{"formula": "YScInN3", "sg": "I4mm", "xc": "MACE-MPA-0 (machine-learned potential)", "lowest zone-center optical phonon frequency (negative if imaginary) [1/cm]": 104.9}
{"formula": "BaSr2MgGe2O8", "sg": "P-3m1, trigonal", "xc": "PBE+D3(BJ)", "remark": "doubtful", "hole effective mass (harmonic mean over directions) [m0]": 1.772}
{"formula": "Mo4S4Se3Te", "sg": "P3m1", "xc": "GFN1-xTB (tight binding)", "remark": "doubtful: it relaxed to a cell whose proportions differ from the given one's by over 8%", "isotropic shear modulus μ (Hill approximation) [GPa]": 25.69, "aggregate Young's modulus Y (VRH) [GPa]": 66.25, "elastic modulus C11 [GPa]": 139.9, "elastic modulus C12 [GPa]": 25.58, "elastic modulus C13 [GPa]": 13.64}
{"formula": "BaSrHf2O6", "sg": "P4/mmm, tetragonal", "xc": "rev-vdW-DF2+U", "theoretical minimum direct energy gap [eV]": 3.939}